Calculated properties

I₂KLiO₈ [R3̄m, no. 166], external pressure of 7.5 GPa by GGA-PBE (remark: doubtful) → direction-averaged hole mass m_h (harmonic mean) 1.746 m0
CuGaO₄Si [Cc, no. 9], +0.5% (001) biaxial strain by r2SCAN+D4 (remark: doubtful) → direction-averaged hole mass m_h (harmonic mean) 5.781 m0
ilmenite-type magnesium metagermanate, +1.5% axial strain along [112̄0] at fixed cross-section by DFT-LDA (remark: doubtful) → direction-averaged hole mass m_h (harmonic mean) 2.005 m0
GeO₄Zr [P2₁/m, no. 11], uniaxial [010] strain of -2% by GGA-PBEsol → direction-averaged hole mass m_h (harmonic mean) 2.277 m0
ordered Ge₂.₅Si₀.₅N₄ [F4̄3m, no. 216], uniaxial [111] strain of +4.5% by GLLB-SC → direction-averaged hole mass m_h (harmonic mean) 1.247 m0
ordered W₀.₅Mo₀.₅O₃ [Cmmm, no. 65] by r²SCAN (remark: doubtful) → direction-averaged hole mass m_h (harmonic mean) 1.872 m0
LiNbO3-type zinc metagermanate [R3c, no. 161] by GLLB-SC → direction-averaged hole mass m_h (harmonic mean) 3.155 m0
MgHgSeTe [Pmm2] by MS2 → direction-averaged hole mass m_h (harmonic mean) 0.211 m0